Calculated properties

Formula, Symmetry, Method, Result
Rb4KH5, "R-3m, #166", DFT (PBEsol), elastic tensor component C33 23.61 GPa; elastic tensor component C44 10.67 GPa; Poisson's ratio from the Hill-averaged bulk and shear moduli 0.205; polycrystalline P-wave velocity 3.150 km s⁻¹; aggregate shear-wave velocity V_S 1.918 km s⁻¹; elastic-constant Debye temperature T_D 215.2 K
Sr2GaAuN, P4/mmm, DFT (PBEsol), elastic tensor component C33 118.4 GPa; elastic tensor component C44 32.30 GPa; Drude plasma energy ħω_p averaged over directions 4.434 eV; ab-plane unscreened plasma frequency 4.509 eV; intraband plasma frequency ω_p (E ∥ c) 4.278 eV; (ρλ)_avg over directions 15.48 10⁻¹⁶ Ω m²